Simulation summary

With GGA-PBEsol, we obtain for a dilute P impurity in Ti$_2$NbC$_3$ (space group Pnma) a heat of solution of P on C's site of 0.33 eV, a heat of solution of P on C's site at saturation of 1.78 eV and a change of volume by one atom of P on C's site of 9.3 Å³.

Calculations on a dilute P solute in TiTaC2 (space group P4/mmm) with r²SCAN yield a heat of solution of P on C's site of 0.53 eV, a heat of solution of P on C's site at saturation of 1.94 eV and a change of volume by one atom of P on C's site of 9.6 Å³.

With r²SCAN, we obtain for a dilute P impurity in Hf$_2$TiC$_3$ (space group P$\bar{3}$m1) a heat of solution of P on C's site of -0.71 eV, a heat of solution of P on C's site at saturation of 0.94 eV and a change of volume by one atom of P on C's site of 10.2 Å³.

Calculations on a dilute P impurity in TaNb$_2$C$_3$ (space group C2/m) with r²SCAN yield a heat of solution of P on C's site of 1.62 eV, a heat of solution of P on C's site at saturation of 2.66 eV and a change of volume by one atom of P on C's site of 10.2 Å³.

Calculations on a dilute P solute in Ti3VC4 (space group Cmmm) with r²SCAN yield a heat of solution of P on C's site of 1.12 eV, a heat of solution of P on C's site at saturation of 1.84 eV and a change of volume by one atom of P on C's site of 10.3 Å³.

Calculations on a dilute P impurity in HfNb$_5$C$_6$ (space group C2/m) with r²SCAN yield a heat of solution of P on C's site of 1.31 eV, a heat of solution of P on C's site at saturation of 2.34 eV and a change of volume by one atom of P on C's site of 10.5 Å³.

With r²SCAN, we obtain for a dilute P impurity in Ta$_3$C (space group R$\bar{3}$m) a heat of solution of P on C's site of -0.08 eV, a heat of solution of P on C's site at saturation of 2.59 eV and a change of volume by one atom of P on C's site of 9.7 Å³.

Calculations on a dilute P impurity in Zr$_4$AlC$_2$ (space group Cmcm) with r²SCAN yield a heat of solution of P on C's site of -2.77 eV, a heat of solution of P on C's site at saturation of 0.56 eV and a change of volume by one atom of P on C's site of 11.7 Å³.